Calculated properties

OFR2 run on V4FeW3 (space group Im-3m) (remark: doubtful) finished: energy of mixing from VW and VFe in the Pm-3m structure = 27.10 meV/atom